Calculated properties

Formula; Space group; Case; Method; Result
triclinic CuFeBr₂I₂; No. 1; +2% equibiaxial strain in (001); HSE03; calculated band-gap energy 1.81 eV
cubic CaF₂; No. 225; +3% equibiaxial strain in (110); SCAN+rVV10; effective mass of electrons 0.56 m_0
cubic In₂Ga₂PAs₃; No. 216; -; BEEF-vdW; formation energy per atom -0.26 eV/atom
MgLaNi2Ga2; P-3m1; -; vdW-DF-C09; average DOS within approximately ±0.2 eV of the Fermi level 0.614 states/eV per atom